Calculated properties

PBE run on monoclinic CaLa2TiO6 (space group P21/c) finished: ΔE_f = -3.24 eV per atom
non-SCC DFTB (tight binding) run on orthorhombic SiC (space group Amm2), +1% (001) biaxial strain finished: strain energy = 2.766 meV per atom, mean in-plane normal stress in the tension-positive convention = 3.837 GPa
PBEsol run on SnPbSe2 (space group R-3m), -1.2% biaxial strain in the (10-10) plane (remark: without LO-TO splitting) finished: maximum zone-center phonon frequency (no LO-TO splitting) = 144 1/cm
PBEsol run on orthorhombic TaP2VO10 (space group Amm2) finished: conduction-band effective mass = 2.29 m₀